First-principles data

When Zr4Rh4As3P in P-43m is calculated with DFT-LDA, the enthalpy of mixing ΔH_mix from the F-43m end members ZrRhAs and ZrRhP is 3.006 meV atom⁻¹.